DFT results

r2SCAN predicts that Al substituting for Si at the (113) twin boundary in C54 TiSi2 (1.4 nm⁻² solute, setting a < b < c) (remark: not checked against measurements) has a segregation energy at the most favourable site relative to the corresponding bulk TiSi2 site, negative if bound of -0.69 eV.